At the r2SCAN+rVV10 level, CsKLiCl3 [Cmcm] shows a hole effective mass along the a axis of 2.6 m₀, a m*h,b of 7.9 m₀ and an effective mass of holes in the c direction of 37 m₀.

At the r2SCAN+U level, TiMnO3 [P-1, no. 2] shows an effective mass of holes at 15° to the ac-plane normal of 2.0 m₀, an effective hole mass 26° away from the [1−1−1] direction of 9.1 m₀ and an effective hole mass 15° away from the [101] direction of 16 m₀.

According to r2SCAN+rVV10, ZrTeSe4 [P2/m, no. 10] has a hole mass 3° off the ab-plane normal of 0.11 m₀, an effective mass of holes at 3° to the a-axis of 0.69 m₀ and a m*h,b of 0.72 m₀.

According to DFT (r2SCAN), Tc2CuTlO8 [C2/m, no. 12] has a m*h,b of 1.8 m₀, an effective hole mass 15° away from the [101] direction of 2.0 m₀ and an effective hole mass 19° away from the [10−1] direction of 8.0 m₀.

At the r2SCAN+rVV10 level, phosphammite (N2H9PO4) shows a m*h,b of 21 m₀, an effective hole mass 8° away from the [10−1] direction of 22 m₀ and an effective hole mass 10° away from the [101] direction of 36 m₀.

At the DFT (r2SCAN) level, WAg2O4 [Pnnm, no. 58] shows an effective mass of holes in the c direction of 6.9 m₀, a hole effective mass along the a axis of 8.4 m₀ and a m*h,b of 11 m₀.

According to DFT (r2SCAN), La4OS4Cl2 [Cmc21] has an effective mass of holes in the c direction of 2.0 m₀, a m*h,b of 4.4 m₀ and a hole effective mass along the a axis of 7.5 m₀.

At the DFT (r2SCAN) level, TlBa2PrCu2O7 [P4/mmm] shows a m* of holes parallel to the (001) plane of 0.38 m₀.

At the r2SCAN+rVV10 level, TmSmK2Te4 [P2/m, no. 10] shows a hole effective mass along the a axis of 0.37 m₀, a m*h,b of 0.37 m₀ and a hole effective mass perpendicular to the ab plane of 2.2 m₀.

At the r2SCAN+rVV10 level, Na2ScSbSe4 [P2/m] shows an effective mass of holes at 4° to the a-axis of 0.28 m₀, a m*h,b of 1.2 m₀ and a hole mass 4° off the ab-plane normal of 2.4 m₀.

According to r2SCAN+rVV10, C10H14N8O4S2 [P2_1/c, no. 14] has a hole effective mass along the a axis of 2.9 m₀ and a m*h,b of 7.3 m₀.

According to DFT (r2SCAN), AlCuBaP2 [Cmme, no. 67] has a m*h,b of 0.29 m₀, an effective mass of holes in the c direction of 0.85 m₀ and a hole effective mass along the a axis of 1.2 m₀.

According to r2SCAN+rVV10, TlAg2RuCl6 [R-3] has a m* of holes parallel to the (001) plane of 2.6 m₀ and an effective mass of holes in the c direction of 8.6 m₀.

At the r2SCAN+rVV10 level, MnKAs [P4/nmm, no. 129] shows a m* of holes parallel to the (001) plane of 0.49 m₀.

At the r2SCAN+rVV10 level, CaSiCl [R-3m, no. 166] shows a m* of holes parallel to the (001) plane of 1.4 m₀ and an effective mass of holes in the c direction of 0.65 m₀.

At the r2SCAN+rVV10 level, AuTlBr6 [P-1, no. 2] shows an effective mass of holes at 3° to the a-axis of 1.6 m₀, an effective hole mass 16° away from the [011] direction of 5.5 m₀ and an effective hole mass 9° away from the [01−1] direction of 11 m₀.